A Zn atom (bonded to 5 O at 1.94 to 2.43 Å) in amorphous mixed oxide of indium, gallium and zinc in the atomic proportions 2:1:3 (melt-quench model no. 1, without defects) was studied in LAK on r²SCAN geometries (remark: such values missed their lab check; a learned potential made the glass), where its C_Q(⁶⁷Zn) equals -19.6 MHz. A Zn atom (bonded to 5 O at 2.02 to 2.22 Å) in amorphous mixed oxide of indium, gallium and zinc in the atomic proportions 1:3:2 (melt-quench model no. 7, without defects) was studied in LAK on r²SCAN geometries (remark: such values missed their lab check; a learned potential made the glass), where its C_Q(⁶⁷Zn) equals 9.6 MHz. Within LAK on r²SCAN geometries, a Zn atom (bonded to 6 O; 3.46 Å from the defect) at an O vacancy (charge 0; the missing O was bonded to 2 In and 2 Ga; nearest metals In at 1.6 Å, Ga at 2.0 Å, Ga at 2.4 Å, In at 2.6 Å and Zn at 2.9 Å) in non-crystalline InGaZnO<sub>4</sub> (remark: such values missed their lab check; a learned potential made the glass) is found to have a C_Q(⁶⁷Zn) of -12.8 MHz. A Zn atom (bonded to 4 O at 1.90 to 2.09 Å) in amorphous mixed oxide of indium, gallium and zinc in the atomic proportions 1:1:2 (melt-quench model no. 3, without defects) was studied in r²SCAN with semicore states (remark: such values missed their lab check; a learned potential made the glass), where its C_Q(⁶⁷Zn) equals 27.5 MHz. Within r2SCAN, a Zn atom (bonded to 4 O; 3.83 Å from the defect) at an O vacancy holding one H (charge +1; as H on metal; the missing O was bonded to 4 Zn; nearest metals Zn at 1.8 Å, Zn at 2.0 Å, Zn at 2.5 Å, Zn at 3.0 Å and Ga at 3.0 Å) in amorphous gallium-zinc oxide (1:2 Ga:Zn) (remark: such values missed their lab check; a learned potential made the glass) is found to have a C_Q(⁶⁷Zn) of -6.1 MHz and an asymmetry parameter η of the electric field gradient tensor of 0.34. A Zn atom (neighbours O at 2.02, 2.03 and 2.06 Å; H at 1.63 Å; nearest metal Zn at 2.97 Å; 1.63 Å from the defect) at interstitial H (charge -1; as H on metal; nearest metals Zn at 1.6 Å, Ga at 1.8 Å, In at 3.0 Å, Zn at 3.5 Å and In at 3.5 Å) in amorphous mixed oxide of indium, gallium and zinc in the atomic proportions 2:1:2 was studied in HSE06 on r²SCAN geometries (remark: such values missed their lab check; a learned potential made the glass; usually not the lowest form at this charge; includes a lasting rearrangement of the glass), where its C_Q(⁶⁷Zn) equals 15.4 MHz and its asymmetry parameter η of the electric field gradient tensor equals 0.64. A Zn atom (bonded to 4 O; 3.06 Å from the defect) at an O vacancy (charge +2; the missing O was bonded to 3 In; nearest metals In at 2.3 Å, In at 2.4 Å, In at 2.7 Å, Ga at 3.0 Å and Zn at 3.1 Å) in amorphous mixed oxide of indium, gallium and zinc in the atomic proportions 4:2:3 was studied in r2SCAN (remark: such values missed their lab check; a learned potential made the glass; includes a lasting rearrangement of the glass), where its C_Q(⁶⁷Zn) equals 22.9 MHz and its asymmetry parameter η of the electric field gradient tensor equals 0.30. A Zn atom (bonded to 4 O; 3.50 Å from the defect) at interstitial H (charge -1; as a hydroxyl; nearest metals Zn at 2.7 Å, In at 2.7 Å, In at 2.8 Å, Zn at 2.8 Å and In at 3.0 Å) in amorphous indium-zinc oxide (1:1 In:Zn) was studied in LAK on r²SCAN geometries (remark: such values missed their lab check; a learned potential made the glass; it may ionize in a larger cell; metals trap two of the electrons, and in HSE06 such forms are almost never as stable as charge +1; includes a lasting rearrangement of the glass; the sign means little, as η is near 1), where its C_Q(⁶⁷Zn) equals 22.1 MHz. Within LAK on r²SCAN geometries, a Zn atom (bonded to 4 O; 3.70 Å from the defect) at an O vacancy holding two H (charge +2; as one H on metal and a hydroxyl; the missing O was bonded to 2 Ga and 1 Zn; nearest metals Ga at 1.4 Å, Zn at 1.9 Å, Ga at 2.3 Å, Zn at 3.6 Å and Zn at 3.6 Å) in amorphous gallium-zinc oxide (1:5 Ga:Zn) (remark: such values missed their lab check; a learned potential made the glass; includes a lasting rearrangement of the glass) is found to have a C_Q(⁶⁷Zn) of 28.5 MHz. A Zn atom (bonded to 4 O; 2.25 Å from the defect) at an O vacancy (charge +2; the missing O was bonded to 4 Zn; nearest metals Zn at 1.9 Å, Zn at 2.3 Å, Zn at 2.3 Å, Zn at 2.6 Å and Zn at 3.1 Å) in amorphous In-Zn oxide (In:Zn = 1:5) was studied in r2SCAN (remark: such values missed their lab check; a learned potential made the glass), where its C_Q(⁶⁷Zn) equals 29.4 MHz and its asymmetry parameter η of the electric field gradient tensor equals 0.27. A Zn atom (bonded to 4 O at 1.94 to 2.03 Å) in amorphous In-Ga-Zn oxide (In:Ga:Zn = 1:1:4) (defect-free, quenched sample 2) was studied in LAK on r²SCAN geometries (remark: such values missed their lab check; a learned potential made the glass), where its C_Q(⁶⁷Zn) equals 25.2 MHz. Within LAK on r²SCAN geometries, a Zn atom (bonded to 5 O at 1.94 to 2.39 Å) in amorphous mixed oxide of indium, gallium and zinc in the atomic proportions 3:1:2 (melt-quench model no. 1, without defects) (remark: such values missed their lab check; a learned potential made the glass) is found to have a C_Q(⁶⁷Zn) of -14.8 MHz. Within LAK on r²SCAN geometries, a Zn atom (bonded to 4 O; 3.87 Å from the defect) at an O vacancy (charge +2; the missing O was bonded to 3 In and 1 Zn; nearest metals Zn at 1.7 Å, In at 2.6 Å, In at 2.7 Å, In at 2.8 Å and Zn at 3.2 Å) in amorphous indium-zinc oxide (1:3 In:Zn) (remark: such values missed their lab check; a learned potential made the glass; includes a lasting rearrangement of the glass) is found to have a C_Q(⁶⁷Zn) of 21.1 MHz. A Zn atom (bonded to 5 O at 1.94 to 2.39 Å) in amorphous gallium-zinc oxide (1:1 Ga:Zn) (melt-quench model no. 1, without defects) was studied in r2SCAN (remark: such values missed their lab check; a learned potential made the glass), where its C_Q(⁶⁷Zn) equals -9.8 MHz and its asymmetry parameter η of the electric field gradient tensor equals 0.41. A Zn atom (bonded to 5 O; to 4 O without the defect; 3.73 Å from the defect) at interstitial H (charge -1; as H on metal; nearest metals Ga at 1.7 Å, Zn at 1.7 Å, Ga at 2.5 Å, Zn at 2.7 Å and Ga at 3.0 Å) in amorphous mixed oxide of indium, gallium and zinc in the atomic proportions 1:2:1 was studied in HSE06 on r²SCAN geometries (remark: such values missed their lab check; a learned potential made the glass; usually not the lowest form at this charge; includes a lasting rearrangement of the glass), where its C_Q(⁶⁷Zn) equals 24.3 MHz. Within r²SCAN with semicore states, a Zn atom (bonded to 5 O at 2.01 to 2.18 Å) in amorphous mixed oxide of indium, gallium and zinc in the atomic proportions 4:1:1 (melt-quench model no. 2, without defects) (remark: such values missed their lab check; a learned potential made the glass) is found to have a C_Q(⁶⁷Zn) of 27.1 MHz. Within HSE06 on r²SCAN geometries, a Zn atom (bonded to 4 O; 2.96 Å from the defect) at an O vacancy (charge +2; the missing O was bonded to 1 Ga and 3 Zn; nearest metals Zn at 1.9 Å, Zn at 2.4 Å, Ga at 2.8 Å, Zn at 3.0 Å and Zn at 3.1 Å) in amorphous mixed oxide of indium, gallium and zinc in the atomic proportions 1:3:6 (remark: such values missed their lab check; a learned potential made the glass) is found to have a C_Q(⁶⁷Zn) of 33.5 MHz. A Zn atom (bonded to 4 O at 1.82 to 2.24 Å) in amorphous In-Ga-Zn oxide (In:Ga:Zn = 2:2:1) (defect-free, quenched sample 8) was studied in r2SCAN (remark: such values missed their lab check; a learned potential made the glass), where its C_Q(⁶⁷Zn) equals -44.9 MHz and its asymmetry parameter η of the electric field gradient tensor equals 0.38. A Zn atom (bonded to 4 O at 1.93 to 2.14 Å) in amorphous mixed oxide of indium, gallium and zinc in the atomic proportions 5:1:6 (melt-quench model no. 3, without defects) was studied in r²SCAN with semicore states (remark: such values missed their lab check; a learned potential made the glass), where its C_Q(⁶⁷Zn) equals -17.8 MHz. Within HSE06 on r²SCAN geometries, a Zn atom (bonded to 5 O at 2.01 to 2.25 Å) in amorphous mixed oxide of indium, gallium and zinc in the atomic proportions 5:1:3 (melt-quench model no. 3, without defects) (remark: such values missed their lab check; a learned potential made the glass) is found to have a C_Q(⁶⁷Zn) of -10.7 MHz. A Zn atom (bonded to 4 O; 2.67 Å from the defect) at interstitial H (charge -1; as H on metal; nearest metals In at 1.9 Å, In at 1.9 Å, Zn at 2.7 Å, In at 3.2 Å and In at 3.3 Å) in amorphous mixed oxide of indium, gallium and zinc in the atomic proportions 3:2:1 was studied in HSE06 on r²SCAN geometries (remark: such values missed their lab check; a learned potential made the glass; usually not the lowest form at this charge), where its C_Q(⁶⁷Zn) equals 22.3 MHz. A Zn atom (bonded to 4 O; 3.19 Å from the defect) at an O vacancy holding one H (charge -1; as H on metal; the missing O was bonded to 2 In and 1 Ga; nearest metals In at 1.9 Å, Ga at 2.1 Å, In at 2.3 Å, Zn at 2.7 Å and Zn at 3.2 Å) in amorphous mixed oxide of indium, gallium and zinc in the atomic proportions 2:1:1 was studied in HSE06 on r²SCAN geometries (remark: such values missed their lab check; a learned potential made the glass; it may ionize in a larger cell; metals trap two of the electrons, and in HSE06 such forms are almost never as stable as charge +1), where its C_Q(⁶⁷Zn) equals 33.0 MHz. A Zn atom (bonded to 4 O at 1.92 to 2.21 Å) in amorphous In-Ga-Zn oxide (In:Ga:Zn = 3:1:1) (defect-free, quenched sample 2) was studied in r²SCAN with semicore states (remark: such values missed their lab check; a learned potential made the glass), where its C_Q(⁶⁷Zn) equals 25.2 MHz.